* Ge2Te3 (P-31m): HSEsol crystal density 6.16 g/cc, energy above the lowest-energy combination of other phases 29 meV/atom
* ScZrGe₄ (Pmmn): r2SCAN crystal density 6.47 g/cc, energy above the lowest-energy combination of other phases 1 meV/atom, cohesive energy of the solid 4.82 eV/atom, density of states at the Fermi level 0.29 per eV per atom
* Ru₇Ge (Cmmm): r2SCAN crystal density 11.82 g/cc, energy above the lowest-energy combination of other phases 147 meV/atom, cohesive energy of the solid 5.92 eV/atom, density of states at the Fermi level 0.78 per eV per atom
* potassium tellurite (P-3): r2SCAN crystal density 3.49 g/cc, energy above the lowest-energy combination of other phases -104 meV/atom, cohesive energy of the solid 3.72 eV/atom
* SmBS₃ (Pna2₁): r2SCAN crystal density 4.29 g/cc, energy above the lowest-energy combination of other phases -11 meV/atom
* Ti₄CuO₂ (R-3m): r2SCAN crystal density 5.58 g/cc, energy above the lowest-energy combination of other phases 130 meV/atom, cohesive energy of the solid 5.63 eV/atom, density of states at the Fermi level 0.61 per eV per atom
* AgCuAl2Te4 (I-4): r2SCAN+rVV10 crystal density 5.34 g/cc, energy above the lowest-energy combination of other phases 7 meV/atom, cohesive energy of the solid 3.49 eV/atom
* Zr₁₀In₃Bi₃ (P-62m): r2SCAN crystal density 8.38 g/cc, energy above the lowest-energy combination of other phases -18 meV/atom, cohesive energy of the solid 4.86 eV/atom, density of states at the Fermi level 0.54 per eV per atom
* MnFe₄SiB₂ (I4/mcm): r2SCAN crystal density 6.90 g/cc, energy above the lowest-energy combination of other phases 31 meV/atom, cohesive energy of the solid 5.15 eV/atom, density of states at the Fermi level 0.49 per eV per atom
* C-type dysprosium oxide: PBE0 crystal density 8.33 g/cc, energy above the lowest-energy combination of other phases -639 meV/atom; vs lab value: density 8.16 g/cm³
* La₃GaO₆ (Cmc2₁): r2SCAN crystal density 6.12 g/cc, energy above the lowest-energy combination of other phases -6 meV/atom, cohesive energy of the solid 6.51 eV/atom
* Ni₃TeSe (P2₁/m): r2SCAN+rVV10 crystal density 8.11 g/cc, energy above the lowest-energy combination of other phases 56 meV/atom, cohesive energy of the solid 4.16 eV/atom, density of states at the Fermi level 0.60 per eV per atom